First-principles data

r2SCAN+rVV10//rev-vdW-DF2 gives the reaction Si(CH3)3(N(C(CH3)(NCH3))(CH3))* → Si(CH3)2(N(C(CH3)(NCH3))(CH3))* + CH3* on Cu(111) (remark: not checked against measurements) a reaction energy E_rxn, non-interacting separate adsorbates of -0.03 eV. r2SCAN+rVV10//rev-vdW-DF2 gives the BH₃ + Br → BH₂ + HBr reaction with all species adsorbed on Mo(111) (remark: not checked against measurements) a reaction energy E_rxn, non-interacting separate adsorbates of 2.47 eV. rev-vdW-DF2 predicts that Ru(acac)3* + O* → Ru(CH₃C(O)CHC(CH₂)O)(acac)2* + OH* on Ru(101̄1) (acac: acetylacetonate) (remark: this method puts whole depositions too far uphill; close to its periodic image, so may depend on the cell's size) has a reaction energy E_rxn, non-interacting separate adsorbates of -0.09 eV. HSE06-D3(BJ)//r2SCAN+rVV10 gives the reaction O-H* + Ru(dmpd)2 → O-Ru(dmpd)* + Hdmpd (Ru(dmpd)2 = bis(2,4-dimethylpentadienyl)ruthenium) on a-SiO₂ with an OH site density of 4.1 sites/nm² (simulation cell cross-section 1.45 nm²) (remark: not checked against measurements; one patch of a glass that a learned potential made; the slab has a lower form) a reaction energy before product desorption, relative to the separated reactants of -0.62 eV, a reaction energy including product desorption, relative to the separated reactants of 0.78 eV, an overall energy change from isolated reactants to isolated products (with annealing of the surface) of 0.68 eV and an E_des of the gaseous product of 1.41 eV. RPBE//rev-vdW-DF2 predicts that CCHCHCCHC(a) → CCHCHC(a) + CHC(a) on nitrogen-precovered rhodium (111) at 4.0 N nm⁻² (cell cross-section 1.01 nm^2) (remark: not checked against measurements; the layer rearranges into a higher form than its reference, and a lower one may exist) has a reaction energy E_rxn, non-interacting separate adsorbates of 0.26 eV. r2SCAN+rVV10//rev-vdW-DF2 predicts that cyclo[CH₂CH₂CH₂CHCH]_ads → cyclo[CH₂CH₂CHCHCH]_ads + H_ads at the Al/Ni-terminated NiAl(110) surface (remark: not checked against measurements) has a reaction energy E_rxn, non-interacting separate adsorbates of 0.24 eV. rev-vdW-DF2//r2SCAN+rVV10 predicts that the reaction SiH2CH3* + H* → SiH2* + CH4(g) (elimination from an adsorbed fragment; the group's CH3 leaves with the other site's H) at two neighbouring atoms of a step's edge (Si-SiH2CH3 and Si-H) on otherwise H-covered Si(001)-2×1 with unrebonded SB steps (4.73 nm² cell) (remark: not checked against measurements; the path's product lies well above the lowest) has a reaction energy ΔE_r to the isolated products of 2.13 eV, a reaction energy to the adsorbed products, before desorption of 2.03 eV and a desorption energy of the gas-phase product of 0.10 eV.